Task: estimate the r2SCAN meta-GGA result for monoclinic Cs2Li2Se5Zn3 (#8).
Answer: net moment 0.0 μB/atom

Task: estimate the r²SCAN+rVV10 result for monoclinic AuCuS3Se (#11).
Answer: energy of formation -0.1 eV/atom

Q: What does r2SCAN meta-GGA give for defect chalcopyrite HgIn2Se4?
A: The net moment is 0.0 μB/atom.

Task: estimate the r²SCAN+U+rVV10 result for rhombohedral I4Mn3Te (#160) (remark: the magnetic order is undecided).
Answer: largest atomic moment 4.52 μB, magnetisation 0.18 T and lead of parallel spins over the best other order -26 meV per magnetic atom

Q: What does r²SCAN+U+rVV10 give for orthorhombic CoCrI4 (#18)?
A: The calculated least direct gap is 1.29 eV.

Q: What does r²SCAN+rVV10 give for wurtzite AlP (#186)?
A: The net moment is 0.0 μB/atom.

Q: What does HSE06 hybrid DFT give for hexagonal Li2MgSi (#186)?
A: The calculated band gap is 0.0 eV.

Task: estimate the r2SCAN meta-GGA result for Li3BAs2Se8 (P-4).
Answer: volume 23 Å³/atom

Task: estimate the DFT (PBE) result for rhombohedral B4H3Zr3 (#166).
Answer: density 5.96 g/cm³, energy above competing phases 93 meV/atom, cohesive energy 5.73 eV/atom and states at Fermi level 0.26 per eV per atom

Q: What does r2SCAN meta-GGA give for Mn3Co4Rh2Ge3 (P-3m1)?
A: The volume is 12 Å³/atom.

Task: estimate the r2SCAN meta-GGA result for monoclinic BLiO8S2 (#5).
Answer: density 2.50 g/cm³, energy above competing phases 19 meV/atom and cohesive energy 4.79 eV/atom

Task: estimate the r2SCAN meta-GGA result for Gd3GaO6 (Cmc21).
Answer: density 7.64 g/cm³, energy above competing phases -9 meV/atom and cohesive energy 6.54 eV/atom